{"compound": "SiC", "space_group": "P63mc", "system": "cleavage on the (10-11) plane, 4H polytype, cut between atomic planes 0.48 Å apart, with Si outermost on one side and C on the other", "method": "r2SCAN", "remark": "may depend on the slab's thickness", "largest local moment μ_max in the unrelaxed, widely separated halves [μ_B]": 0.89}
{"compound": "rhodium metal (Rh)", "space_group": "Fm-3m", "system": "freestanding NW (wire axis ∥ [111], D = 0.43 nm), 7 atoms/cell", "method": "RPBE on rescaled r²SCAN geometries", "remark": "functionals differ widely on its moments; another spin state competes", "maximum atomic magnetic moment [μ_B]": 1.29, "minimum local magnetic moment (negative if antiparallel to the largest) [μ_B]": 0.86, "sum of local magnetic moments per 7-atom cell [μ_B]": 8.60}
{"compound": "Co", "space_group": "Fm-3m", "system": "free-standing 0.52 nm thick (100) film, 3 atomic layers", "method": "r²SCAN on rescaled PBEsol geometries", "maximum atomic magnetic moment [μ_B]": 1.99, "minimum local magnetic moment (negative if antiparallel to the largest) [μ_B]": 1.79, "sum of local magnetic moments per 3-atom cell [μ_B]": 5.77}
{"compound": "Ru", "space_group": "P63/mmc", "system": "free-standing 0.94 nm thick (10-10) film, 8 atomic layers, both faces Ru-terminated and cut 0.78 Å above the next layer", "method": "PBEsol on rescaled r²SCAN geometries", "remark": "functionals differ widely on its moments", "maximum atomic magnetic moment [μ_B]": 0.00}
{"compound": "ruthenium aluminide (RuAl)", "space_group": "Pm-3m", "system": "freestanding 0.63-nm-thick (110)-oriented thin film, 3 atomic layers thick, top surface covered by an ordered oxygen overlayer at 7.9 atoms nm⁻²", "method": "RPBE on rescaled r²SCAN geometries", "remark": "functionals differ widely on its moments", "maximum atomic magnetic moment [μ_B]": 0.00}
{"compound": "TiN", "space_group": "Fm-3m", "system": "free-standing 0.37 nm thick (111) film, 3 atomic layers, both faces Ti-terminated", "method": "r2SCAN", "remark": "magnetic here, unlike the bulk, perhaps spuriously", "maximum atomic magnetic moment [μ_B]": 0.53, "minimum local magnetic moment (negative if antiparallel to the largest) [μ_B]": -0.53, "sum of local magnetic moments per 3-atom cell [μ_B]": 0.00}
{"compound": "titanium monosilicide (TiSi)", "space_group": "Pnma", "system": "freestanding NW (wire axis ∥ [010], D = 0.56 nm), 6-atom Ti3Si3 repeat unit", "method": "r2SCAN", "remark": "magnetic here, unlike the bulk, perhaps spuriously", "maximum atomic magnetic moment [μ_B]": 1.10, "minimum local magnetic moment (negative if antiparallel to the largest) [μ_B]": -0.25, "sum of local magnetic moments per 6-atom cell [μ_B]": 1.39}
{"compound": "cobalt monosilicide (CoSi)", "space_group": "P213", "system": "freestanding NW (wire axis ∥ [100], D = 0.43 nm), 6-atom Co3Si3 repeat unit", "method": "r2SCAN", "remark": "partly reconstructed from the ideal cut; magnetic here, unlike the bulk, perhaps spuriously; functionals differ widely on its moments", "maximum atomic magnetic moment [μ_B]": 1.48, "minimum local magnetic moment (negative if antiparallel to the largest) [μ_B]": -1.31, "sum of local magnetic moments per 6-atom cell [μ_B]": 1.49}
{"compound": "osmium (Os)", "space_group": "P63/mmc", "system": "freestanding 1.19-nm-thick (10-10)-oriented thin film, 10-atomic-layer slab, Os-terminated on both sides with an unrelaxed first interlayer spacing of 0.79 Å", "method": "r2SCAN", "remark": "magnetic here, unlike the bulk, perhaps spuriously; functionals differ widely on its moments", "maximum atomic magnetic moment [μ_B]": 0.39, "minimum local magnetic moment (negative if antiparallel to the largest) [μ_B]": -0.06, "sum of local magnetic moments per 10-atom cell [μ_B]": 0.74}
{"compound": "titanium disilicide (TiSi2)", "space_group": "Fddd", "system": "freestanding NW (wire axis ∥ [001], D = 0.56 nm), a < b < c setting, 15 atoms per wire unit cell, composition Ti5Si10", "method": "PBEsol on rescaled r²SCAN geometries", "remark": "partly reconstructed from the ideal cut", "maximum atomic magnetic moment [μ_B]": 0.27, "minimum local magnetic moment (negative if antiparallel to the largest) [μ_B]": -0.04, "sum of local magnetic moments per 15-atom cell [μ_B]": 0.31}
{"compound": "cobalt aluminide (CoAl)", "space_group": "Pm-3m", "system": "freestanding NW (wire axis ∥ [111], D = 0.84 nm), 24-atom Al12Co12 repeat unit", "method": "RPBE on rescaled PBEsol geometries", "maximum atomic magnetic moment [μ_B]": 0.90, "minimum local magnetic moment (negative if antiparallel to the largest) [μ_B]": -0.02, "sum of local magnetic moments per 24-atom cell [μ_B]": 7.62}
{"compound": "NiSi", "space_group": "Pnma", "system": "free-standing 0.47 nm diameter [001] nanowire, 8 atoms per repeat, as Ni4Si4", "method": "PBEsol on rescaled r²SCAN geometries", "maximum atomic magnetic moment [μ_B]": 0.45, "minimum local magnetic moment (negative if antiparallel to the largest) [μ_B]": 0.00, "sum of local magnetic moments per 8-atom cell [μ_B]": 1.73}
{"compound": "ruthenium monosilicide (RuSi)", "space_group": "Pm-3m", "system": "freestanding NW (wire axis ∥ [110], D = 0.78 nm), 16-atom Ru8Si8 repeat unit", "method": "PBEsol on rescaled r²SCAN geometries", "maximum atomic magnetic moment [μ_B]": 0.17, "minimum local magnetic moment (negative if antiparallel to the largest) [μ_B]": -0.01, "sum of local magnetic moments per 16-atom cell [μ_B]": 0.92}
{"compound": "TaP", "space_group": "I41md", "system": "free-standing 1.74 nm thick (112) film, 16 atomic layers, unlike faces with the top one Ta-terminated", "method": "r2SCAN", "remark": "magnetic here, unlike the bulk, perhaps spuriously; functionals differ widely on its moments", "maximum atomic magnetic moment [μ_B]": 0.43, "minimum local magnetic moment (negative if antiparallel to the largest) [μ_B]": -0.01, "sum of local magnetic moments per 32-atom cell [μ_B]": 0.86}
{"compound": "NbP", "space_group": "I41md", "system": "free-standing 0.93 nm diameter [110] nanowire, 20 atoms per repeat, as Nb10P10", "method": "PBEsol on rescaled r²SCAN geometries", "remark": "partly reconstructed from the ideal cut; functionals differ widely on its moments", "maximum atomic magnetic moment [μ_B]": 0.00}
{"compound": "zirconium nitride (ZrN)", "space_group": "Fm-3m", "system": "freestanding 1.72-nm-thick (111)-oriented thin film, 13-atomic-layer slab with two Zr-terminated surfaces", "method": "RPBE on rescaled r²SCAN geometries", "remark": "functionals differ widely on its moments", "maximum atomic magnetic moment [μ_B]": 0.30, "minimum local magnetic moment (negative if antiparallel to the largest) [μ_B]": -0.04, "sum of local magnetic moments per 13-atom cell [μ_B]": 0.56}